DFT results

Q: What does RPBE//r2SCAN+rVV10 give for the reaction Zr-O-H* + Ti(OMe)4 → Zr-O-Ti(OMe)3* + MeOH (next cycle's ligand exchange; following O-H* + ZrCl4 → O-ZrCl3* + HCl and then O-ZrCl3* + H2O → O-ZrCl2(OH)* + HCl and then O-ZrCl2(OH)* + H2O → O-ZrCl(OH)2* + HCl and then O-ZrCl(OH)2* + H2O → O-Zr(OH)3* + HCl; the grafted Zr is bonded to one O and one OH of the surface) on (101)-oriented alpha-cristobalite SiO2 with a silanol number of 4.9 OH/nm2 (all single silanols) (1.63 nm² surface cell) (remark: not checked against measurements)?
A: The adsorption energy before reaction (negative if bound) is -0.45 eV, the reaction energy (from the separated reactants to the separated products) is -0.09 eV, the reaction energy (from the separated reactants to the separated products, at the best site found) is -0.15 eV, the reaction energy (from the separated reactants to the adsorbed products, before desorption) is -0.45 eV and the desorption energy of the gaseous product is 0.36 eV.